Within PBEsol, Ni₄Cu₅Sn₃ [No. 156] (on the lattice of Ni4Cu5Al3) is found to have a calculated bandgap of 0.00 eV.
Within PBEsol, Ag₃HfF₇ [No. 8] (+2.4% uniaxial strain along [100], other dimensions held) is found to have a calculated bandgap of 1.49 eV.